First-principles data

crystal; space group; system; functional; result
Mn2GeSe4; I-42m, no. 121; -1.6% uniaxial strain along [001]; HSE06; net moment 0.00 μB per atom
ZrSeS4; P2/m, no. 10; -; LDA; calculated band gap 0.88 eV